Calculated properties

1. rutile MgF2, interstitial Al atom: DD-RSH-CAM (remark: this charge state isn't settled) minimum Al–F interatomic distance in charge state +3 1.72 Å, minimum Al–F interatomic distance in charge state +1 1.78 Å